DFT results

Au2MnZr (Fm-3m) | PET-OMat, harmonic, on a structure that the potential relaxed and DFT didn't | MLIP-predicted lowest ω_opt(Γ) (< 0 if imaginary) 56 cm⁻¹ | highest zone-centre mode wavenumber from an ML force field neglecting LO/TO splitting 157 cm⁻¹ | MLIP-predicted frequency of the softest cell-doubling mode (negative for an unstable mode) -44 cm⁻¹ | MLIP minimum phonon frequency ω_min (negative if imaginary, otherwise 0) -44 cm⁻¹ | phonon ω_max (MLIP) 174 cm⁻¹
Ag5PO4 (P-1) | r²SCAN+rVV10 | mass density 7.45 g/cm3 | E_compound − E_competing phases 16 meV/atom | cohesive energy 4.06 eV per atom | density of states at the Fermi level 0.07 per eV per atom